Simulation summary

We ran LDA on Ba2ZnN2 (I4/mmm) (biaxially strained by -2% in the (100) plane) (remark: without LO-TO splitting) and found that its highest zone-center phonon is 678 cm⁻¹.